Within r2SCAN meta-GGA, diffusion of the interstitial O along the (112)[1-10] symmetric tilt grain boundary in C11b WSi2 (remark: not checked against measurements; some host atoms leave their sites in the lowest form) is found to have a segregation energy from the same defect in bulk WSi2 (negative if bound) of -2.04 eV.